First-principles data

Task: estimate the HSE06@PBE result for RbLiTa2O6 (R32) (on the lattice of KLiTa2O6).
Answer: calculated band gap 4.26 eV

Q: What does DFT-LDA give for tetragonal Hf4TiWSi2O16 (P-4m2) (remark: doubtful)?
A: The density of states within about 0.4 eV of the Fermi level is 0.250 states/eV per atom.